* cubic SiC (3C, F-43m) doped with 4.5×10²⁰ cm⁻³ As (0.926% of the C sites), neutral dopants in a periodic supercell, undoped r2SCAN lattice parameters, without SOC: r2SCAN meta-GGA (remark: not checked against measurements) Fermi level above the conduction band edge (undoped host with as many electrons in rigid bands) 0.305 eV, density of states at the Fermi level (undoped host with as many electrons in rigid bands) 2.3e+21 per eV per cm³
* InP (F-43m) at a substitutional Si doping level of 6.1×10²⁰ cm⁻³ (In-site dopant fraction x = 3.12%), periodically arranged neutral impurities, cell dimensions from r2SCAN+rVV10 for the undoped crystal, no spin-orbit interaction: r2SCAN meta-GGA (remark: not checked against measurements; the sampled k-points may miss some valleys) Fermi level above the conduction band edge (undoped host with as many electrons in jellium) 0.919 eV
* GaAs (F-43m) with Sn on 6.25% of the Ga sites (1.4×10²¹ cm⁻³), periodic array of neutral dopants, at the undoped r2SCAN lattice, no spin-orbit coupling: HSE06 on r2SCAN geometries (remark: not checked against measurements; the Fermi level is uncertain; the sampled k-points may miss some valleys) Fermi level above the conduction band edge 0.808 eV
* ZnO:Lu (P63mc, [Lu] = 2.6×10²¹ cm⁻³, 6.25% of Zn sites), neutral dopants in a periodic supercell, undoped r2SCAN lattice parameters, without SOC: r2SCAN meta-GGA (remark: not checked against measurements) Fermi level above the conduction band edge (undoped host with as many electrons in jellium) 1.785 eV
* 3C-SiC:Te (F-43m, [Te] = 1.8×10²¹ cm⁻³, 3.7% of Si sites), periodic doping, neutral charge state, lattice vectors held at pristine r2SCAN values, -43m symmetry at the dopant, SOC off: HSE06 on r2SCAN geometries (remark: not checked against measurements; another form is close in energy, and other methods may prefer it) Fermi level above the conduction band edge (undoped host with as many electrons in rigid bands) 1.082 eV, density of states at the Fermi level (undoped host with as many electrons in rigid bands) 5.9e+21 per eV per cm³
* SiGe (F-43m) at a substitutional Bi doping level of 2.2×10²⁰ cm⁻³ (Si-site dopant fraction x = 0.926%), ordered alloy, periodic dopants in charge state q = 0, undoped lattice parameters from r2SCAN, w/o SOC: LAK on r2SCAN geometries (remark: not checked against measurements) Fermi level above the conduction band edge (undoped host with as many electrons in rigid bands) 0.103 eV, density of states at the Fermi level (undoped host with as many electrons in rigid bands) 3.3e+21 per eV per cm³
* H-substituted ZnO (P63mc, O-site dopant fraction 2.08%, dopant density 8.8×10²⁰ cm⁻³), periodic doping, neutral charge state, lattice vectors held at pristine r2SCAN values, 3m symmetry at the dopant, SOC off: LAK on r2SCAN geometries (remark: not checked against measurements; another form is close in energy, and other methods may prefer it) Fermi level above the conduction band edge 0.874 eV
* GaN (P63mc) with Sn on 2.78% of the Ga sites (1.2×10²¹ cm⁻³), periodic array of neutral dopants, at the undoped r2SCAN lattice, no spin-orbit coupling: TASK on r2SCAN geometries (remark: not checked against measurements) Fermi level above the conduction band edge (undoped host with as many electrons in rigid bands) 1.325 eV, density of states at the Fermi level (undoped host with as many electrons in rigid bands) 2e+21 per eV per cm³
* Hf-substituted InGaZnO4 (R3m, 25% of the Ga sublattice, 3.1×10²¹ cm⁻³), crystal with separate Ga and Zn layers, neutral dopants in a periodic supercell, undoped r2SCAN lattice parameters, without SOC: r2SCAN meta-GGA (remark: not checked against measurements) Fermi level above the conduction band edge (undoped host with as many electrons in rigid bands) 1.979 eV, density of states at the Fermi level (undoped host with as many electrons in rigid bands) 3.4e+21 per eV per cm³
* 3C-SiC:P (F-43m, [P] = 3.0×10²¹ cm⁻³, 6.25% of Si sites), neutral dopants in a periodic supercell, undoped r2SCAN lattice parameters, without SOC: TASK on r2SCAN geometries (remark: not checked against measurements) Fermi level above the conduction band edge (undoped host with as many electrons in jellium) 1.040 eV
* Ge-substituted ZnO (P63mc, Zn-site dopant fraction 1.39%, dopant density 5.9×10²⁰ cm⁻³), neutral dopants in a periodic supercell, undoped r2SCAN lattice parameters, without SOC: LAK on r2SCAN geometries (remark: not checked against measurements) Fermi level above the conduction band edge (undoped host with as many electrons in rigid bands) 1.181 eV, density of states at the Fermi level (undoped host with as many electrons in rigid bands) 2e+21 per eV per cm³
* 3C-SiC:As (F-43m, [As] = 1.5×10²¹ cm⁻³, 3.12% of C sites), neutral dopants in a periodic supercell, undoped r2SCAN lattice parameters, without SOC: LAK on r2SCAN geometries (remark: not checked against measurements; the Fermi level is uncertain) Fermi level above the conduction band edge 0.531 eV
* GaN (P63mc) with Sn on 6.25% of the Ga sites (2.7×10²¹ cm⁻³), periodic array of neutral dopants, at the undoped r2SCAN lattice, no spin-orbit coupling: TASK on r2SCAN geometries (remark: not checked against measurements) Fermi level above the conduction band edge (undoped host with as many electrons in jellium) 1.920 eV
* ZnO:Ga (P63mc, [Ga] = 2.6×10²¹ cm⁻³, 6.25% of Zn sites), neutral dopants in a periodic supercell, undoped r2SCAN lattice parameters, without SOC: TASK on r2SCAN geometries (remark: not checked against measurements) Fermi level above the conduction band edge (undoped host with as many electrons in jellium) 1.741 eV
* Ta-substituted InGaZnO4 (R3m, 25% of the In sublattice, 3.1×10²¹ cm⁻³), crystal with separate Ga and Zn layers, neutral dopants in a periodic supercell, undoped r2SCAN lattice parameters, without SOC: HSE06 on r2SCAN geometries (remark: not checked against measurements; the Fermi level is uncertain) Fermi level above the conduction band edge 2.024 eV
* InP (F-43m) at a substitutional Te doping level of 7.3×10²⁰ cm⁻³ (P-site dopant fraction x = 3.7%), periodically arranged neutral impurities, cell dimensions from r2SCAN+rVV10 for the undoped crystal, no spin-orbit interaction: LAK on r2SCAN geometries (remark: not checked against measurements) Fermi level above the conduction band edge (undoped host with as many electrons in rigid bands) 0.840 eV, density of states at the Fermi level (undoped host with as many electrons in rigid bands) 5.9e+21 per eV per cm³
* cubic SiC (3C, F-43m) doped with 7.6×10²⁰ cm⁻³ As (1.56% of the Si sites), neutral dopants in a periodic supercell, undoped r2SCAN lattice parameters, without SOC: HSE06 on r2SCAN geometries (remark: not checked against measurements) Fermi level above the conduction band edge (undoped host with as many electrons in rigid bands) 0.431 eV, density of states at the Fermi level (undoped host with as many electrons in rigid bands) 2.8e+21 per eV per cm³
* Sb-doped SnO2 (P42/mnm, 4.17% of Sn sites substituted, 1.1×10²¹ cm⁻³), neutral dopants in a periodic supercell, undoped r2SCAN lattice parameters, without SOC: TASK on r2SCAN geometries (remark: not checked against measurements) Fermi level above the conduction band edge (undoped host with as many electrons in rigid bands) 1.210 eV, density of states at the Fermi level (undoped host with as many electrons in rigid bands) 1.8e+21 per eV per cm³
* Ge-substituted In2O3 (Ia-3, 6.25% of the In sublattice, dopant concentration 1.9×10²¹ cm⁻³), neutral dopants periodically arranged on sites of symmetry -3 with 6-fold oxygen coordination, undoped lattice constants from r2SCAN, SOC omitted: TASK on r2SCAN geometries (remark: not checked against measurements; another form is close in energy, and other methods may prefer it) Fermi level above the conduction band edge (undoped host with as many electrons in rigid bands) 1.593 eV, density of states at the Fermi level (undoped host with as many electrons in rigid bands) 2.4e+21 per eV per cm³
* ZnO:H (P63mc, [H] = 1.2×10²¹ cm⁻³, 2.78% of O sites), periodic doping, neutral charge state, lattice vectors held at pristine r2SCAN values, 3m symmetry at the dopant, SOC off: r2SCAN meta-GGA (remark: not checked against measurements; another form is close in energy, and other methods may prefer it) Fermi level above the conduction band edge 0.982 eV
* ZnO:La (P63mc, [La] = 2.6×10²¹ cm⁻³, 6.25% of Zn sites), neutral dopants in a periodic supercell, undoped r2SCAN lattice parameters, without SOC: TASK on r2SCAN geometries (remark: not checked against measurements; the Fermi level is uncertain) Fermi level above the conduction band edge 1.648 eV
* ZnO:Si (P63mc, [Si] = 1.2×10²¹ cm⁻³, 2.78% of Zn sites), neutral dopants in a periodic supercell, undoped r2SCAN lattice parameters, without SOC: TASK on r2SCAN geometries (remark: not checked against measurements) Fermi level above the conduction band edge (undoped host with as many electrons in jellium) 1.641 eV
* GaN (P63mc) with Si on 2.08% of the Ga sites (9.2×10²⁰ cm⁻³), periodic array of neutral dopants, at the undoped r2SCAN lattice, no spin-orbit coupling: r2SCAN meta-GGA (remark: not checked against measurements) Fermi level above the conduction band edge (undoped host with as many electrons in rigid bands) 1.173 eV, density of states at the Fermi level (undoped host with as many electrons in rigid bands) 1.7e+21 per eV per cm³
* ZnO:Sb (P63mc, [Sb] = 2.6×10²¹ cm⁻³, 6.25% of Zn sites), periodic array of neutral dopants, at the undoped r2SCAN lattice, site symmetry 1, no spin-orbit coupling: LAK on r2SCAN geometries (remark: not checked against measurements; another form is close in energy, and other methods may prefer it) Fermi level above the conduction band edge (undoped host with as many electrons in jellium) 1.746 eV